First-principles data

| formula | system | theory | remark | net s spin on the atom (in its PAW sphere) [electrons] | net p spin on the atom (in its PAW sphere) [electrons] | net d spin on the atom (in its PAW sphere) [electrons] |
|---|---|---|---|---|---|---|
| underdense amorphous InGaZnO₄ of density 5.53 g/cm³ | In atom (neighbours O at 2.10, 2.11 and 2.13 Å; nearest metal Zn at 3.08 Å; 2.24 Å from the defect) with the most spin in its sphere at an O vacancy holding one H (charge 0; as H on metal; the missing O was bonded to 1 In, 1 Ga and 2 Zn; nearest metals Ga at 1.9 Å, Zn at 2.0 Å, In at 2.2 Å, Zn at 2.7 Å and Ga at 3.5 Å) | HSE06 on r²SCAN geometries | a learned potential made the glass; it may ionize in a larger cell; this form is never the stable one in HSE06 | 0.238 | 0.082 | 0.000 |